Calculated properties

ScSb3Se4Te2 (Cm, #8), -2% uniaxial strain along [010]; GW (G₀W₀@r²SCAN); calculated direct gap Eg,dir: 1.276 eV
Pb4GeS2Se3 (R-3m, #166); HISS; calculated direct gap Eg,dir: 0.836 eV